First-principles data

bare (110) face of tungsten, reaction AlMe3 → C3H8Al* + H* (by C-H scission; AlMe3 = trimethylaluminium) at a full inhibitor layer of butanethiol (bound by BuSH → C4H9* + S* + ½ H2; 2.7 per nm²), 1.48 nm² of surface per supercell by rev-vdW-DF2//r2SCAN+rVV10 (remark: not checked against measurements; its electronic state is in doubt; the inhibitors move aside, over an unknown barrier) → adsorbed-product state energy with respect to the isolated reactants -1.17 eV
the reaction CH2C(CH2)NH2* → CH2C(CH2)NH* + H* on Si-terminated NiSi2(111) by r2SCAN+rVV10//rev-vdW-DF2 (remark: not checked against measurements) → ΔE of reaction with adsorbates at infinite separation -0.37 eV
bare Mo(110), reaction HfCp(OMe)3 → C8H13HfO3* + H* (by C-H scission; HfCp(OMe)3 = (cyclopentadienyl)trimethoxohafnium), 1.12 nm² cell by r2SCAN+rVV10 (remark: not checked against measurements) → adsorbed-product state energy with respect to the isolated reactants -3.77 eV
dissociation of adsorbed HCN into adsorbed CH and N on C-precovered Ir(111) (3.9 C atoms per nm²), slab area 1.03 × 10⁻¹⁴ cm² per cell by r2SCAN+rVV10//rev-vdW-DF2 (remark: not checked against measurements; the search may have missed a lower arrangement of the layer) → ΔE of reaction with adsorbates at infinite separation -0.32 eV